Formula & Symmetry & Theory & Energy separation between the highest and second-highest valence bands at the VBM k-point [eV] \\
\hline
yavapaiite-type BaGe(PO$_4$)$_2$ & C2/m, monoclinic & a calculation of effective masses (r2SCAN on HSE06's structure, without spin-orbit coupling) & 0.22 \\